First-principles data

DFT (PBEsol) run on NaLa2TaO6 (space group P21/c) finished: calculated bandgap = 4.02 eV
PBE0 run on GaAl5As6 (space group Pmm2) finished: calculated bandgap = 2.75 eV